Q: What does HSE06 give for TiMo<sub>3</sub>Si<sub>2</sub>C<sub>6</sub> in P3m1 (-0.75% uniaxial strain along [0001])?
A: The density of states within about 0.4 eV of the Fermi energy is 0.304 states/eV per atom, the strain energy per atom is 0.731 meV atom⁻¹ and the uniaxial normal stress (compression negative) is -2.703 GPa.